DFT results

Al2TaNbO8 in Cm, -3% biaxial strain in the (100) plane, other dimensions held | r2SCAN | conduction-band effective mass 1.54 m0
BaClI in C2/m | rev-vdW-DF2 (remark: doubtful) | conduction-band effective mass 0.95 m0